First-principles data

Task: estimate the LDA result for orthorhombic In2 P1 Te1 in Ama2.
Answer: mean atomic volume 25.5 Å³ per atom

Task: estimate the WC result for LiPt2In3 in R3m.
Answer: E$_{f}$ -0.42 eV/atom

Q: What does PET-OMat-S (machine-learned potential) give for trigonal Al2 C4 W3 Zr3 in P3m1 (remark: without LO-TO splitting)?
A: The highest phonon wavenumber at q = 0 (without LO–TO splitting) is 583 1/cm.

Q: What does GGA-PBE give for β-strontium disilicide (+3% biaxial (110) strain at constant perpendicular cell length)?
A: The DOS within ~0.2 eV of E$_{F}$ is 0.338 states/eV per atom, the total energy per atom referenced to zero strain is 17.24 meV per atom and the average of the two in-plane principal stresses (tension taken as positive) is 3.742 GPa.

Task: estimate the LDA (VWN) result for trigonal In2 S1 Se1 in P-3m1.
Answer: harmonic average of the effective mass of holes over crystal directions 0.118 m0

Q: What does GGA-PBEsol give for tetragonal Ga1 P2 Sb1 in P-4m2 (in the GaAlP$_{2}$ lattice)?
A: The mean nearest-neighbor separation is 2.304 Å and the Sb-site bond length averaged over the 4 nearest neighbours is 2.502 Å.

Task: estimate the GGA-PBE result for monoclinic C2 Hf1 Ta1 in Cm (-2% (001) biaxial strain).
Answer: DOS within ~0.4 eV of E$_{F}$ 0.254 states/eV per atom, total energy per atom referenced to zero strain 20.23 meV per atom and average of the two in-plane principal stresses (tension taken as positive) -14.18 GPa

Task: estimate the GGA-PBEsol result for cubic La3 Sn1 in Pm-3m (remark: without LO-TO splitting).
Answer: highest phonon wavenumber at q = 0 (without LO–TO splitting) 110 1/cm

Task: estimate the PET-MAD-S 1.6 (machine-learned potential) result for monoclinic Ga1 In3 N4 in Pm.
Answer: lowest zone-center optical phonon frequency (negative if imaginary) 87.25 1/cm

Task: estimate the MACE-MPA-0 (machine-learned potential) result for SnGe2O6 in C222.
Answer: lowest zone-center optical phonon frequency (negative if imaginary) -99.21 1/cm

Q: What does GGA-PBEsol give for tetragonal C1 N3 Nb3 Ti1 in P4/mmm (-2% (001) biaxial strain)?
A: The mean atomic volume is 10.0 Å³ per atom.

Task: estimate the optB88-vdW result for hexagonal B5 N6 Sc1 in P-6m2 (remark: doubtful: it includes the strain energy of another functional's geometry).
Answer: E$_{f}$ -0.45 eV/atom

Task: estimate the HSE06@PBE result for rhombohedral K1 Li1 O6 Ta2 in R3.
Answer: calculated lowest direct band-gap energy E$_{dir}$ 4.670 eV

Q: What does SevenNet-0 (machine-learned potential) give for trigonal Co3 Ge1 Ni1 Si1 in P3m1?
A: The lowest zone-center optical phonon frequency (negative if imaginary) is 99.12 1/cm.

Q: What does GGA-PBEsol give for monoclinic Hf2 O10 Zr3 in C2/m?
A: The E$_{f}$ is -3.56 eV/atom.

Task: estimate the r²SCAN result for tetragonal N1 Si1 Ti1 in I4$_{1}$md (+0.8% (001) biaxial strain).
Answer: DOS within ~0.2 eV of E$_{F}$ 0.257 states/eV per atom, spin polarization ratio near the Fermi energy 31.96 %, maximum local spin moment 0.738 Bohr magnetons, total energy per atom referenced to zero strain 1.230 meV per atom and average of the two in-plane principal stresses (tension taken as positive) 2.244 GPa